Within PET-OMAD-S (machine-learned potential), the (110) surface of Mg2STe (I-42d) (4.3 Å film) is found to have a specific surface energy of 0.38 J m⁻².
The neutral V_O defect (5-fold site) in PbSr4O5 (I4) (40-atom cell, from the pure elements) was studied in SevenNet-0+D3(BJ) (machine-learned potential), where its E_f equals 4.76 eV.
Within SG4, a (0001) slab of Sn3Au2 (P63/mmc) (13.1 Å film) is found to have a calculated VBM–CBM gap of 0.00 eV.
Within r2SCAN+rVV10, the Mo_Sb defect in SnSb2Te4 (R-3m) (1 in 8) is found to have a lattice parameter a of 4.308 Å, a unit-cell edge length c of 41.91 Å, a mean distance between the dopant and its 6 nearest neighbours of 2.864 Å and a per-atom volume change ΔV/V_0 of -1.521 %.
A (100) slab of Au2Sr4N (I4/mmm) (7.6 Å film) was studied in MS1, where its electron work function equals 2.48 eV.
Within SevenNet-l3i5 (machine-learned potential), Ca2La2InSnGe4 (P2/m) is found to have a Voigt–Reuss–Hill shear modulus of 19.67 GPa, a VRH-averaged elastic modulus E of 52.51 GPa, a highest zone-center phonon frequency of the computed cell of 185.6 cm-1, a ΔH_mix relative to La4InSnGe4 (P4/m) and Ca4InSnGe4 (P4/m) of -6.150 meV per atom, a Poisson's ratio from the Hill-averaged bulk and shear moduli of 0.335 and a polycrystalline longitudinal elastic wave velocity v_l of 3.724 km s⁻¹.
Within MGGAC, Al4Y5La (P4/mmm) is found to have a mean density of states in a window of roughly ±0.2 eV centred on E_F of 0.540 states/eV per atom.
A (110) slab of Al4NiPtRu2 (P4/mmm) (4.3 Å film) was studied in r²SCAN, where its ⟨d_NN⟩ equals 2.498 Å, its extent of the slab's atomic coordinates along the surface normal equals 2.191 Å and its minimum atomic pair distance r_min equals 2.426 Å.
Within LDA, NbTi2Si6 (C222) (remark: doubtful: it includes the strain energy of another functional's geometry) is found to have an E_f of -0.65 eV per atom.
A (101)-oriented film of Co2Fe6N (about 8 Å thick (on the ordered crystal's own axes), with Ni for the outermost Co) was studied in PBEsol, where its calculated VBM–CBM gap equals 0.00 eV.
ordered Mg0.5Zn0.5SiO3 (C2/c) was studied in HSE06, where its atomic volume equals 11.0 Å^3/atom.
Within LDA, a (100) slab of ordered Cd0.5Hg0.5S (P-4m2) (18.6 Å film) is found to have an ionization potential of 5.74 eV.
The Sn_Bi defect in BiPd6La (P4/mmm) (1 in 4) was studied in optPBE-vdW, where its substitution energy E_sub equals -0.97 eV.
Within r²SCAN, a neutral In vacancy (site 2 of 5) in In5AlAs4Sb2 (P3m1) (36-atom cell) (remark: doubtful: the moment doesn't fit the electron count, so bands are partly filled on this k-mesh) is found to have a calculated ε(lowest unoccupied) − ε(highest occupied) of 0.000 eV.
The neutral Sn_i defect in SnZrScC (P-6m2) (32-atom cell) was studied in TM, where its mean density of states in a window of roughly ±0.4 eV centred on E_F equals 0.357 states/eV per atom.
NaCaYF6 (P3) was studied in DD-RSH-CAM, where its calculated largest spacing between adjacent energy levels near the Fermi level equals 13.62 eV and its calculated ε(lowest unoccupied) − ε(highest occupied) equals 13.62 eV.
Within r²SCAN, the neutral Ga_As defect (site 2 of 3) in ordered GaP0.375As0.625 (P2) (32-atom cell) (remark: doubtful: the moment doesn't fit the electron count, so bands are partly filled on this k-mesh) is found to have a calculated largest spacing between adjacent energy levels near the Fermi level of 0.873 eV and a calculated ε(lowest unoccupied) − ε(highest occupied) of 0.000 eV.
NiIr9Fe2 (P4/mmm) was studied in PBEsol, where its lattice parameter a equals 3.745 Å and its unit-cell edge length c equals 11.27 Å.
Within r²SCAN, a (010) slab of Sn2Ti (Fddd) (9.7 Å film) is found to have a specific surface energy of 0.94 J m⁻².
The Cl_Se defect (next to 1 Cr, 3 Na and 2 Sc) in CrScNa2Se4 (P2/m) (1 in 16) was studied in r²SCAN, where its lattice parameter a equals 6.686 Å, its unit-cell parameter b equals 3.841 Å, its unit-cell edge length c equals 7.214 Å, its mean distance between the dopant and its 6 nearest neighbours equals 2.863 Å and its per-atom volume change ΔV/V_0 equals 0.365 %.
Within BEEF-vdW, the Bi_Ge defect (site 2 of 3) in Ge2Si (C2221) (1 in 32) (remark: doubtful: it includes the strain energy of another functional's geometry) is found to have a substitution energy E_sub of 1.22 eV.
Within r2SCAN+rVV10+SOC, the (100) surface of CaY3Zr2N6 (C2/m) (21.3 Å film) is found to have a mean density of states in a window of roughly ±0.2 eV centred on E_F of 0.137 states/eV per atom.
The neutral N_i defect in SnNi7 (Fm-3m) (32-atom cell, Sn-rich) was studied in PBEsol, where its E_f equals -0.21 eV.
Within r²SCAN, a (10-10) slab of iron (Fe) (P6/mmm) (7.8 Å film) is found to have a mean density of states in a window of roughly ±0.2 eV centred on E_F of 0.829 states/eV per atom and a largest single-site spin moment (m_max) of 3.049 μB.